compound  system  functional  remark  result
SiHCl3(ads) → SiHCl2(ads) + Cl(ads) over Cl-precovered (7.2 per nm²) Ru/Si-terminated RuSi(110) of the CsCl type  surface cell area 0.97 nm²  harmonic transition-state theory on optB88-vdW//rev-vdW-DF2  the same calculation in rev-vdW-DF2 missed its lab check on clean surfaces' barriers; the surface itself rearranges; the layer rearranges into a higher form than its reference, and a lower one may exist; DFT didn't follow the whole path  log10 of the rate constant of the forward reaction in s⁻¹ at 200 °C -6.6; log10 of the rate constant of the forward reaction in s⁻¹ at 300 °C -3.5; log10 of the rate constant of the forward reaction in s⁻¹ at 400 °C -1.3; log10 of the reactive sticking probability at 300 °C, assuming no blocking by the layer -15.3
first activated complex formed as HBr splits the cadmium–selenium bond of Cd(OH)(H2O)2-SeH (a cluster mimicking CdSe) in aqueous solution  3 further explicit waters, etchant at 1 mol/L, its parts already together, a path on which the metal first binds the new group; at this point: Cd-Br forms  B3LYP-D4/C-PCM  -  length of the Cd–Se bond to the leaving group 2.598 Å; magnitude of the imaginary vibrational frequency 52 cm⁻¹; cadmium–bromine separation along the forming bond 3.208 Å; angle between the incoming and leaving groups at the reaction center 177 °